Simulation summary

Task: estimate the hybrid DFT (HSE06) result for Tl3BS3 in P21/m, No. 11.
Answer: theoretical electronic band gap 1.76 eV